[HSE06] orthorhombic Tl2TiWO6 (space group Imma, no. 74): computed energy gap = 0.39 eV
[r²SCANh] monoclinic CaMo2O7 (space group P21, no. 4): computed energy gap = 4.94 eV
[HSE06] monoclinic PtGaIrSiS2 (space group P21, no. 4): computed energy gap = 1.63 eV
[HSE06] Rb2CuTaTe4 (space group Fddd): computed energy gap = 2.13 eV
[DD-r²SCANH with spin-orbit coupling] rutile-type zirconium dioxide: computed energy gap = 6.05 eV; vs experiment: ZrO2 (phase not stated): band gap = 5.8 eV (gate oxide)
[HSE06] cubic Na2WO3(TeO3) (space group P213, no. 198): computed energy gap = 4.89 eV
[r²SCANh] monoclinic ordered Ge0.75Si0.25O2 (space group P21/c, no. 14): computed energy gap = 4.38 eV
[HSE06] SrO2 (space group Immm): computed energy gap = 4.25 eV
[r2SCAN] hexagonal MoBe4C3 (space group P63/mmc, no. 194): computed energy gap = 0.50 eV
[HSE06] orthorhombic ordered Mg0.75Hg0.25Po (space group Pmn21, no. 31): computed energy gap = 1.06 eV
[HSE06] triclinic In2TiSe5 (space group P-1, no. 2): computed energy gap = 0.96 eV
[HSE06] G-type lanthanum disilicate: computed energy gap = 6.94 eV